DFT results

When Cu4CoSn2S7 [C2] is calculated with HSE06 (remark: not the ground state), the calculated energy band gap is 1.1 eV.